Simulation summary

yttrium scandium indium nitride (YSc2In2N5) (space group No. 160), Zr-for-Sc substitution (Zr_Sc) (site 1 of 2), 16.7% Zr-doped
functional: revTPSS
calculated largest eigenvalue gap in the neighborhood of the Fermi level: 0.628 eV
calculated occupied-unoccupied gap: 0.000 eV

GeN4Si2 (space group No. 11)
functional: HSEsol
calculated largest eigenvalue gap in the neighborhood of the Fermi level: 5.233 eV
calculated occupied-unoccupied gap: 5.233 eV

Mg3ZnO4 (space group P2/m)
functional: r2SCAN
calculated largest eigenvalue gap in the neighborhood of the Fermi level: 3.663 eV
calculated occupied-unoccupied gap: 3.663 eV

HfZrO4 (space group Pc)
functional: AM05
calculated largest eigenvalue gap in the neighborhood of the Fermi level: 3.818 eV
calculated occupied-unoccupied gap: 3.818 eV

Cd2SSe (space group No. 160), neutral Se on the S site (Se_S), supercell of 28 atoms
functional: PBE
calculated largest eigenvalue gap in the neighborhood of the Fermi level: 0.627 eV
calculated occupied-unoccupied gap: 0.627 eV

SiGe (space group Pmma), As substituting for Ge (next to 2 Ge and 2 Si), 1 in 16
functional: PBE
calculated largest eigenvalue gap in the neighborhood of the Fermi level: 0.349 eV
calculated occupied-unoccupied gap: 0.000 eV
lab value: Si0.5Ge0.5 (alloy, amorphous): optical gap 1.45 eV (film, hydrogenated a-Si,Ge:H, about 50 at.% Ge, glow discharge, Tauc plot)

magnesium cadmium zinc selenide (Mg3Cd2ZnSe6) (space group No. 8)
functional: HSE03
calculated largest eigenvalue gap in the neighborhood of the Fermi level: 2.379 eV
calculated occupied-unoccupied gap: 2.379 eV

rutile-type zirconia, neutral Zr vacancy (V_Zr), supercell of 24 atoms
functional: LDA
calculated largest eigenvalue gap in the neighborhood of the Fermi level: 3.102 eV
calculated occupied-unoccupied gap: 0.000 eV
lab value: undoped ZrO2 (phase not stated): band gap 5.8 eV (indirect)

Al2AsP (space group No. 115), neutral Al vacancy (V_Al), supercell of 32 atoms
functional: LDA
remark: doubtful: the moment doesn't fit the electron count, so bands are partly filled on this k-mesh
calculated largest eigenvalue gap in the neighborhood of the Fermi level: 1.006 eV
calculated occupied-unoccupied gap: 0.000 eV

novgorodovaite (CaCH2O3Cl), neutral C vacancy (V_C), supercell of 32 atoms
functional: PBEsol
calculated largest eigenvalue gap in the neighborhood of the Fermi level: 2.418 eV
calculated occupied-unoccupied gap: 2.418 eV

α-cristobalite-like carbon dioxide
functional: HSE06@PBE
calculated largest eigenvalue gap in the neighborhood of the Fermi level: 9.067 eV
calculated occupied-unoccupied gap: 9.067 eV

β-silicon nitride
functional: rSCAN
calculated largest eigenvalue gap in the neighborhood of the Fermi level: 5.005 eV
calculated occupied-unoccupied gap: 5.005 eV
lab value: Si3N4 (amorphous): band gap 5.0 eV (stoichiometric)

gallium aluminum phosphide (GaAl6P7) (space group No. 8), neutral Al vacancy (V_Al) (site 5 of 6), supercell of 42 atoms
functional: LDA
remark: doubtful: the moment doesn't fit the electron count, so bands are partly filled on this k-mesh
calculated largest eigenvalue gap in the neighborhood of the Fermi level: 1.156 eV
calculated occupied-unoccupied gap: 0.000 eV

MgSSe3Zn3 (space group No. 6)
functional: LDA
calculated largest eigenvalue gap in the neighborhood of the Fermi level: 1.548 eV
calculated occupied-unoccupied gap: 1.548 eV

GeSi11 (space group Pmm2), neutral H interstitial, 24-atom cell
functional: SCAN
calculated largest eigenvalue gap in the neighborhood of the Fermi level: 0.558 eV
calculated occupied-unoccupied gap: 0.000 eV

w-BN (space group P63mc), neutral B interstitial, 36-atom cell
functional: BLYP
remark: doubtful: the moment doesn't fit the electron count, so bands are partly filled on this k-mesh
calculated largest eigenvalue gap in the neighborhood of the Fermi level: 1.647 eV
calculated occupied-unoccupied gap: 0.000 eV
lab value: undoped BN (hexagonal, P63/mmc): band gap 5.9 eV

B3 beryllium selenide, neutral Li interstitial (Li_i), supercell of 32 atoms
functional: PBEsol+D3(BJ)
calculated largest eigenvalue gap in the neighborhood of the Fermi level: 3.707 eV
calculated occupied-unoccupied gap: 0.000 eV
lab value: undoped BeSe (F-43m): band gap 4.2 eV

Ge2N4Si (space group No. 11), neutral Si on the Ge site (Si_Ge) (site 1 of 2), supercell of 28 atoms
functional: PBE0@PBE
calculated largest eigenvalue gap in the neighborhood of the Fermi level: 5.239 eV
calculated occupied-unoccupied gap: 5.239 eV

Al2SSe (space group No. 187), P-for-Se substitution (P_Se), doped at 1 in 8, biaxially strained by -2.25% in the (0001) plane
functional: PBEsol0
remark: doubtful
calculated largest eigenvalue gap in the neighborhood of the Fermi level: 1.257 eV
cell spin magnetic moment: 0.500 Bohr magnetons
highest spin magnetic moment among all atomic sites: 0.128 Bohr magnetons

tellurantimony (antimony telluride)
functional: HSE06
calculated largest eigenvalue gap in the neighborhood of the Fermi level: 0.472 eV
calculated occupied-unoccupied gap: 0.472 eV
lab value: band gap 0.3 eV (tetradymite, 298 K)

strontium magnesium arsenide (SrMg2As2) (space group No. 164), Sb-for-Mg substitution (Sb_Mg), at a (0001) biaxial strain of -3% (ordered structure's axes), site fraction 1/12
functional: SCAN
remark: doubtful: the moment doesn't fit the electron count, so bands are partly filled on this k-mesh
calculated largest eigenvalue gap in the neighborhood of the Fermi level: 0.240 eV
calculated occupied-unoccupied gap: 0.000 eV

InAlN2 (space group R3m), neutral Al vacancy, 28-atom cell
functional: r2SCAN
calculated largest eigenvalue gap in the neighborhood of the Fermi level: 0.533 eV
calculated occupied-unoccupied gap: 0.441 eV
lab value: Al0.5In0.5N (alloy, wurtzite, P63mc): optical gap 2.56 eV (film, sputtered on sapphire, degenerate n-type 10^20-10^21 cm-3, Burstein-Moss shifted)

As4In5P (space group No. 8), neutral H interstitial (H_i), supercell of 30 atoms
functional: r2SCAN+D3(BJ)
calculated largest eigenvalue gap in the neighborhood of the Fermi level: 0.200 eV
calculated occupied-unoccupied gap: 0.000 eV

BrClLiNa (space group No. 160), biaxially strained by -1.5% in the (0001) plane
functional: HSE06
calculated largest eigenvalue gap in the neighborhood of the Fermi level: 5.681 eV
calculated occupied-unoccupied gap: 5.681 eV

Hf2ZrS4Se2 (space group C2/m), neutral Se-on-Hf antisite, 27-atom cell
functional: HSE06@PBE
calculated largest eigenvalue gap in the neighborhood of the Fermi level: 1.886 eV
calculated occupied-unoccupied gap: 1.886 eV

rock-salt potassium iodide, Cl-for-I substitution (Cl_I), 1 in every 16 substituted
functional: vdW-DF-C09
calculated largest eigenvalue gap in the neighborhood of the Fermi level: 3.882 eV
calculated occupied-unoccupied gap: 3.882 eV
lab value: undoped KI (B1 (NaCl-type), Fm-3m): band gap 6.2 eV

Ge2N8Si3Sn (space group No. 6), Bi-for-Ge substitution (Bi_Ge) (site 1 of 2), 1 in every 4 substituted
functional: HSEsol
calculated largest eigenvalue gap in the neighborhood of the Fermi level: 1.145 eV
calculated occupied-unoccupied gap: 0.000 eV

MoS5Se3W3 (space group No. 8), As-for-Se substitution (As_Se) (site 1 of 3), 1 in every 6 substituted
functional: LDA
calculated largest eigenvalue gap in the neighborhood of the Fermi level: 0.625 eV
calculated occupied-unoccupied gap: 0.000 eV

ScInN2 (space group R-3m), Pb substituting for Sc, 1 in 7
functional: r2SCAN
calculated largest eigenvalue gap in the neighborhood of the Fermi level: 0.909 eV
calculated occupied-unoccupied gap: 0.000 eV

calcium cyanamide (space group No. 166), neutral Ca vacancy (V_Ca), supercell of 32 atoms
functional: r2SCANh
calculated largest eigenvalue gap in the neighborhood of the Fermi level: 4.308 eV
calculated occupied-unoccupied gap: 0.000 eV

cadmium zinc sulfide (CdZn2S3) (space group No. 156), As-for-S substitution (As_S) (next to 1 Cd and 3 Zn), 8.33% As-doped
functional: HSE06
calculated largest eigenvalue gap in the neighborhood of the Fermi level: 2.028 eV
calculated occupied-unoccupied gap: 0.000 eV

demicheleite-(Br) (bismuth sulfobromide), Pb-for-Bi substitution (Pb_Bi), 12.5% Pb-doped
functional: LDA
calculated largest eigenvalue gap in the neighborhood of the Fermi level: 1.508 eV
calculated occupied-unoccupied gap: 0.000 eV
lab value: undoped BiSBr (Pnma): optical gap 1.96 eV (optical absorption)